According to r2SCAN, TiSi3C4 (P-4m2) has a V/N of 11.0 Å^3/atom.
According to HSE06, VIr₇ (Fm3̄m, no. 225) has a bulk elastic modulus of 383 GPa.
According to LDA, BaAu (P6₃/mmc, no. 194) has an average DOS within approximately ±0.4 eV of the Fermi level of 0.768 states/eV per atom.
At the PET-OMAD-S (machine-learned potential) level, In₃AlAs₂Sb₂ (Pmm2, no. 25) shows a lowest zone-center optical phonon frequency (negative if imaginary) of 37.65 1/cm.
According to PET-OMAD-S (machine-learned potential), Zr₃Nb₃N₄ (R32, no. 155) has a formation energy from the elements of -1.45 eV per atom.
According to rMS-RPBEl, BeCN₂ (I4̄2d, no. 122) has a V/N of 9.9 Å^3/atom.
At the MACE-MPA-0 (machine-learned potential) level, GaScIn₂N₄ (Cmmm, no. 65) shows a V/N of 11.9 Å^3/atom.
According to r2SCAN, EuSc₂O₄I (P4/mmm, no. 123) has a magnetic moment per atom of 0.75 μ_B/atom.
At the PBEsol+DMFT level, TiZnRhGa (I4̄m2, no. 119) shows a largest screened d-shell local moment in the paramagnetic phase of 0.052 Bohr magnetons, a maximum short-time (τ = 0) d-shell moment of 1.630 Bohr magnetons and a quasiparticle mass enhancement of 1.139.
According to AM05, MgCd₄Se₃Te₂ (R3m, no. 160) has a conduction-band effective mass of 0.08 mₑ.
According to SevenNet-0 (machine-learned potential), BaSbAs (P21/m) has a lowest zone-center optical phonon frequency (negative if imaginary) of 36.46 1/cm.
At the BLYP level, Pb₃CdS₂Se₂ (R3m, no. 160) (+3.6% shear strain between [11-20] and [1-100]) shows a theoretical E_gap of 0.67 eV.
At the HSE03 level, KMnF₂Cl₂ (P4/mmm, no. 123) (remark: without LO-TO splitting) shows a highest optical phonon frequency at Γ of 474 1/cm.
At the PBEsol level, Li₂CdGeBr₆ (R3, no. 146) shows a lowest zone-center optical phonon frequency (negative if imaginary) of 55.29 1/cm, a mean clamped-ion dielectric constant of 4.968, a directionally averaged long-wavelength refractive index of 2.229 and a birefringence Δn (n_e − n_o) of 0.019.
At the HSE06 level, BaHBrCl (Pm, no. 6) shows a cell length a of 5.336 Å, a lattice constant b of 5.390 Å, a lattice parameter c of 7.600 Å, a ρ of 3.855 g/cm^3, an average distance from each atom to its closest neighbor of 2.515 Å and a β angle of the conventional unit cell of 90.88 deg.
According to SevenNet-l3i5+D3(BJ) (machine-learned potential), Hf₂Te₂SeS₇ (P1, no. 1) has a formation energy from the elements of -0.85 eV per atom.
At the HSE06 level, InAl₂P₂As (P3m1, no. 156) shows a theoretical E_gap of 1.43 eV.
According to HSE06, Y₂HfTi₃Ir₄ (C222, no. 21) (+0.8% uniaxial strain along [100]) has a V/N of 19.8 Å^3/atom.
According to PBEsol, Ca₂Pt₃Sn (R3̄m, no. 166) has an elastic stiffness coefficient c33 of 223.7 GPa, an elastic stiffness coefficient c44 of 36.96 GPa, a directionally averaged bare plasma frequency of 5.057 eV, a free-carrier plasma energy in the ab plane of 3.949 eV, a c-axis Drude plasma frequency of 6.747 eV and a directionally averaged resistivity–mean free path product of 12.78 10⁻¹⁶ Ω m².
According to r2SCAN+SOC, LuZr₃ (P4/mmm, no. 123) has an average DOS within approximately ±0.2 eV of the Fermi level of 1.363 states/eV per atom and a Fermi-surface average of v_F of 2.643 10⁵ m/s.
According to LDA, CaBa₃ (Fm3̄m, no. 225) has an average DOS within approximately ±0.2 eV of the Fermi level of 1.550 states/eV per atom and a Fermi-surface average of v_F of 2.069 10⁵ m/s.
At the LDA+U level, RbScZnBr₆ (P312, no. 149) shows a theoretical E_gap of 2.79 eV.
According to PET-OMAD-S (machine-learned potential), V₂MoAu (P4/mmm, no. 123) has a bulk elastic modulus of 201 GPa.
According to HSE06, Sr2ZnO3 (Pnma) (+2% biaxial strain in the (100) plane, other dimensions held) has a theoretical E_gap of 4.06 eV.